Computed values

PbCdZn6Se8 [P-42m] by DFT-PBEsol -> lowest ω_opt(Γ) (< 0 if imaginary) 25.27 cm-1
AlWZrC [P-3m1] by DFT-HSE06 -> electronic DOS in a window of about ±0.2 eV centered on the Fermi energy 0.247 states/eV per atom
Sr4SbPBr2 [I-4m2], pressure: 2 GPa by DFT-PBEsol (remark: without LO-TO splitting) -> highest phonon wavenumber at q = 0 (without LO–TO splitting) 258 cm-1
InAlRaBr6 [R3] by HSE06+D3(BJ) -> hole effective mass mh* harmonically averaged over directions 2.261 m_e, single-crystal elastic constant C11 14.54 GPa, single-crystal elastic constant C12 7.07 GPa, single-crystal elastic constant C13 4.71 GPa, single-crystal elastic constant C33 19.69 GPa, single-crystal elastic constant C44 3.38 GPa
Al5N2PAs2 [R3m] by MS2 (remark: doubtful: it includes the strain energy of another functional's geometry) -> formation energy per atom -0.60 eV atom⁻¹
Hf3Sb [Pm-3m] by DFT-r2SCAN -> electronic DOS in a window of about ±0.2 eV centered on the Fermi energy 0.968 states/eV per atom, mean Fermi speed 3.391 10⁵ m/s, Drude ħω_p (rms average over x, y and z) 4.410 eV, ρ × λ (directional average) 11.04 10⁻¹⁶ Ω m²
AlIr2ZrY [I-4m2], uniaxial strain ε = +2.4% along [001] by DFT-PBEsol -> lowest ω_opt(Γ) (< 0 if imaginary) 89.25 cm-1
RaTe3 [P-42_1m] by DFT-PBEsol -> a 8.007 Å, lattice parameter c 4.313 Å, crystal density 7.312 g cm⁻³, mean nearest-neighbour distance 3.110 Å, mean interatomic distance between radium and its 14 nearest neighbouring atoms 3.831 Å